Computed values

gas-phase ligand-exchange reaction SiH2I2 + SiCl(CH3)3 → SiHClI2 + SiH(CH3)3 by CCSD(T)//ωB97X-D3(BJ) (remark: not checked against measurements) => H(products) − H(reactants) at 298 K 26.0 kJ mol⁻¹
bare hexagonal La2O3(0001), surface O atom (bonded to 2 La, and to C of the adsorbate; 0.9 Å above the adsorbate-free surface's top heavy atom) beside intact adsorbed HCOOH, coverage 0.83 per nm² by r2SCAN+rVV10 (remark: at best metastable, as a reacted form is lower; a bond of the surface opens) => shortest O-La bond distance 2.47 Å, longest O–La bond length 2.52 Å, O–C bond length to the adsorbate 1.34 Å
β-Si3N4(10-10) surface terminated with 4.5 NH2 and 4.5 NH per nm², band of the Si-N stretch of NH2 bonded to Si (mixed with the motion of the slab's own bonds; 6 modes per cell) at the reacting site before the step N-H* + HfCl4 → N-HfCl3* + HCl, simulation cell of 1.3 nm² by DFT-PBEsol (remark: not checked against measurements) => I_IR per cell (E ⊥ surface) 200 km/mol
monoclinic zirconium(IV) oxide, copper at the zirconium position, total spin moment of 1 μB in the 0 charge state and 0 μB in the -1 charge state by DFT-HSE06 (remark: the spin is unsure; a lower electronic state was found; the host also self-traps holes; from an extrapolated curve; such barriers missed their lab check, and real ones can be far lower) => hole capture barrier E_b (classical, CCD, initial charge state q = -1) 0.01 eV, hole capture barrier from Marcus theory (initial charge state -1) 0.02 eV
non-crystalline InGaZnO4 formed by cooling at 270 kelvin per picosecond, O atom (of a hydroxyl; neighbours In at 2.15 Å (which has 5 O), Zn at 2.30 Å (5 O), In at 2.42 Å (5 O); H at 0.974 Å; 0.97 Å from the defect) at interstitial H (charge +1; as a hydroxyl; nearest metals Zn at 2.6 Å, In at 2.6 Å, In at 2.7 Å, Zn at 2.9 Å and Ga at 3.2 Å) by LAK on r2SCAN geometries (remark: such values missed their lab check; a learned potential made the glass; includes a lasting rearrangement of the glass; the sign means little, as η is near 1) => ¹⁷O C_Q -5.89 MHz, asymmetry η_Q of the quadrupole coupling tensor 0.86
cubic scandium sesquioxide, complex of a scandium vacancy and nitrogen at the oxygen position, charge +4, C1 symmetry, local vibrational mode: the 2nd highest of 5 found about its light atoms by RPBE at r2SCAN's lattice (remark: its lab check passed, but had no case like this) => harmonic frequency 1294 cm⁻¹
the aqueous cleavage of the Si-N bond of Si(CH2SiH3)(OH)2-NHSiH3 (a cluster model of SiCN) by HO2⁻ (keeping its O-O bond), 3 further explicit waters, etchant at 1 mol/L, associative path by ωB97M-V/SMD//B3LYP-D4 (remark: this method missed its lab check; the change with temperature is unreliable; ωB97M-V's Si-N barriers are far below those from measured etch rates) => overall free-energy barrier ΔG‡ (80 °C, largest climb from the reactants or any earlier minimum) 63.6 kJ mol⁻¹, log10(k_Eyring/s⁻¹) per bond at 80 °C with 1 mol/L etchant 3.5
RuO2 (ruthenia) (P4_2/mnm, no. 136), rutile-type, (010)[001] shear, all other stress components relaxed by DFT-r2SCAN (remark: not checked against measurements; run without spin, though a magnetic state lies lower at the highest stress; in r2SCAN an instability sets in before the peak; the crystal gives way abruptly) => shear strain (engineering) at peak stress 27.1 %
TMS-functionalized α-cristobalite SiO2(101) with 2.4 O-TMS and 2.4 OH per nm², S atom (in a molecule with no bond to the surface; bonded to 3 O and C) of intact adsorbed MeSO3H, adsorbed at an areal density of 0.61/nm² by PBEsol ΔSCF on r2SCAN+rVV10 geometries (remark: not checked against measurements; one of several forms of this termination) => S 2p3/2 CLS (ref.: S bonded to 3 O and C in MeSO3H gas) -1.21 eV
(100) face of silicon, 2×1 reconstructed and covered with one hydrogen per dimer atom, after gaining 3.4 HF units per square nanometer, recoil ejection of F from the surface, PKA: outermost F with 1 F–Si bond to the surface, direction: outward normal, cell: 1.18 nm², temperature: 0 K by DFT-r2SCAN => interatomic distance in the F–Si bond to the surface before momentum transfer 1.59 Å, initial Bader charge of the F recoil atom -0.83 e
clean amorphous Al2O3, surface Al atom (bonded to 3 O, and to S of the adsorbate; level with the adsorbate-free surface's top heavy atom) beside reacted EtSH (split into C2H5S (on Al) and H (on O)), adsorbed at an areal density of 0.90/nm² by r2SCAN on r2SCAN+rVV10 geometries (remark: one small patch, and a learned potential made the glass; other products may be lower) => ground-state QTAIM charge of Al 2.43 e, net Bader charge of the core-ionized aluminum atom, core-hole charge included 2.71 e
GaN (gallium mononitride), iridium in an interstitial position, charge +2, spin 1/2, about Cs symmetry, nucleus: Ir with 3 N at 1.74 to 2.18 Å and 4 Ga at 2.33 to 2.73 Å, part of the defect and with the most spin by DFT-HSE06 (remark: transition-metal guests' couplings missed their lab check; this charge is never the stable one; much of the isotropic part may be the PAW potential's error; the PAW potential made test molecules' isotropic parts too large; the orbital term is left out, and may be large; the isotropic part lacks core polarization; in a test radical the isotropic part was over 25% off the all-electron value) => ¹⁹³Ir isotropic hyperfine parameter a -18.9 MHz